Simulation summary

formula  space group  system  functional  remark  result
Ru7Rh  P-6m2  -  r²SCAN+SOC  -  density of states within about 0.2 eV of the Fermi energy 0.797 states/eV per atom
SnGaMg<sub>4</sub>  No. 123  -  DFT (PBEsol)  -  formation energy per atom -0.14 eV/atom
Hg<sub>6</sub>S<sub>2</sub>Te<sub>3</sub>Se  No. 8  with the lattice vectors of Cd<sub>6</sub>S<sub>2</sub>Te<sub>3</sub>Se  r2SCAN meta-GGA  without LO-TO splitting  highest phonon wavenumber at q = 0 (without LO–TO splitting) 246 cm^-1
KTlGe2Br6  R3  -  DFT (PBEsol)  -  C<sub>13</sub> 5.43 GPa; C<sub>33</sub> 10.58 GPa; C<sub>44</sub> 8.52 GPa; Voigt-Reuss-Hill Poisson ratio ν<sub>VRH</sub> 0.242; longitudinal sound velocity v<sub>l</sub> (polycrystalline) 1.942 km/s; S-wave velocity of the polycrystalline material 1.132 km/s